Calculated properties

According to DFT-r2SCAN, GeCo in No. 221 (FM) (remark: doubtful) has a DOS within ~0.4 eV of EF of 0.317 states/eV per atom and a spin polarisation near the Fermi level of 18.44 %.
According to DFT (LDA), MoVS₄ in No. 164 ([1-100] axis strained uniaxially by +0.5%) has a DOS within ~0.4 eV of EF of 0.392 states/eV per atom and a largest local spin magnetic moment μ_spin of 0.001 μ_B.
At the PW91 level, HfMn₂ in No. 194 (+2% (11-20) biaxial strain) shows a DOS within ~0.4 eV of EF of 1.225 states/eV per atom.
According to DFT-r2SCAN, Si₁₁C in No. 8 (sheared by +3% between the [010] and [001] axes) has a DOS within ~0.4 eV of EF of 0.058 states/eV per atom, an energy relative to the unstrained structure of 3.376 meV/atom and a shearing stress (τ) of 1.975 GPa.